When Al4AsSb3 [P-4m2] is calculated with DFT-PBEsol, the hole effective mass (harmonic mean over directions) is 0.181 m_e, the G_Hill is 30.65 GPa, the Young's modulus E in the Hill approximation is 78.09 GPa, the elastic tensor component C11 is 104.7 GPa and the elastic tensor component C12 is 25.25 GPa.
We ran rVV10 on monoclinic Sr2K3TlO4 [Cm] (remark: doubtful) and found that its hole effective mass (harmonic mean over directions) is 3.290 m_e.
When tetragonal Mg5OTe4 [I-4m2] is calculated with DFT (r2SCAN) (remark: doubtful), the hole effective mass (harmonic mean over directions) is 0.655 m_e.
We ran r2SCAN+SOC on monoclinic AgAl2S3I [Cm] (remark: doubtful) and found that its hole effective mass (harmonic mean over directions) is 0.993 m_e.
We ran DFT (r2SCAN) on cubic NaPbIrH6 [F-43m] (remark: doubtful) and found that its hole effective mass (harmonic mean over directions) is 2.225 m_e.
When monoclinic Na3TaSe3S [Cm] is calculated with HISS, the hole effective mass (harmonic mean over directions) is 1.696 m_e and the energy of mixing ΔE_mix (reference states: Na3TaS4 and Na3TaSe4, both in space group I-42m) is -0.115 meV atom⁻¹.
When YScN2 [Pmmn] is calculated with DFT (r2SCAN), the hole effective mass (harmonic mean over directions) is 0.369 m_e.
When Li2HgI4 [P-42m] is calculated with DFT (r2SCAN), the hole effective mass (harmonic mean over directions) is 0.662 m_e.